TaRuSi (Ima2), +2% biaxial strain in the (001) plane
functional: DFT-PBEsol
cell volume per atom: 14.7 Å3/atom

MoW<sub>2</sub>Si<sub>6</sub> (Fmmm, #69), uniaxial strain ∥ [001]: +1.5%
functional: revTPSS
density of states within about 0.2 eV of the Fermi energy: 0.078 states/eV per atom

AlMo (P-6m2, #187)
functional: DFT-PBE
calculated band gap: 0.00 eV

Ti<sub>2</sub>ZrPb<sub>3</sub>O<sub>9</sub> (P4/mmm, #123)
functional: DFT-PBE
remark: doubtful
m<sub>h</sub>* (harmonic average over directions): 1.636 m_0

SnInHgAu<sub>2</sub> (P-6m2, #187)
functional: PBE+D3(BJ)
density of states within about 0.2 eV of the Fermi energy: 0.395 states/eV per atom

NiAgCo2 (P4mm)
functional: DFT-PBE
Drude plasma energy ħω_p along the c axis: 5.299 eV
(ρλ)_avg over directions: 7.108 10⁻¹⁶ Ω m²
ab-plane ρ × λ: 5.963 10⁻¹⁶ Ω m²
ρλ along the c-axis: 11.54 10⁻¹⁶ Ω m²

Pd<sub>2</sub>SrAs<sub>2</sub> (P4/mmm, #123)
functional: DFT-PBE
crystallographic density D<sub>x</sub>: 7.223 g cm⁻³
mean nearest-neighbor separation: 2.736 Å
length of lattice vector a: 4.326 Å
c: 5.532 Å
average Sr-site bond length (16 nearest neighbors): 3.428 Å

ordered CdS<sub>0.5</sub>Se<sub>0.5</sub> (R-3m, #166)
functional: DFT-PBEsol
crystallographic density D<sub>x</sub>: 6.690 g cm⁻³
mean nearest-neighbor separation: 2.734 Å
length of lattice vector a: 3.888 Å
c: 19.10 Å
average Cd-site bond length (6 nearest neighbors): 2.752 Å

PdNi<sub>2</sub>PtGe<sub>2</sub>Si<sub>2</sub> (Pm, #6)
functional: PET-OMat-S (machine-learned potential)
cell volume per atom: 14.5 Å3/atom

2H-WSe2 (P63/mmc)
functional: rev-vdW-DF2
length of lattice vector a: 3.302 Å
c: 13.10 Å
crystallographic density D<sub>x</sub>: 9.178 g cm⁻³
mean nearest-neighbor separation: 2.546 Å
experiment: a = 3.3 Å, density = 9 g/cm³ (hexagonal)

Mg<sub>2</sub>AsI (R3m, #160)
functional: SCAN
cell volume per atom: 31.7 Å3/atom

MoWS<sub>2</sub>Se<sub>2</sub> (P-6m2, #187), uniaxial strain ∥ [1-100]: +2%
functional: PBE+D3(BJ)
remark: doubtful
average ε<sub>∞</sub>: 13.13